DFT results

formula	symmetry	functional	result
Sn3Si13	R3m	PET-OMat-S (machine-learned potential)	shear modulus (Hill average) 45.88 GPa; Young's modulus (Hill average) 113.5 GPa; elastic constant C11 137.9 GPa; elastic constant C12 39.73 GPa; elastic constant C13 35.29 GPa; elastic constant C33 152.0 GPa
YGaO3	Imma	r2SCAN meta-GGA	shear modulus (Hill average) 73.04 GPa; Young's modulus (Hill average) 194.3 GPa; Poisson's ratio (Hill average) 0.330; longitudinal speed of sound in a polycrystal 6.816 km/s; transverse speed of sound in a polycrystal 3.434 km/s
Ca4HgPb2	R-3m	PET-MAD-S 1.6 (machine-learned potential)	shear modulus (Hill average) 23.00 GPa; Young's modulus (Hill average) 55.47 GPa; elastic constant C11 62.35 GPa; elastic constant C12 16.31 GPa; elastic constant C13 15.62 GPa; elastic constant C33 63.04 GPa
Ti5Cu7	P-3m1	SevenNet-l3i5 (machine-learned potential)	shear modulus (Hill average) 42.62 GPa; Young's modulus (Hill average) 116.5 GPa; elastic constant C11 212.0 GPa; elastic constant C12 112.5 GPa; elastic constant C13 113.7 GPa; elastic constant C33 213.2 GPa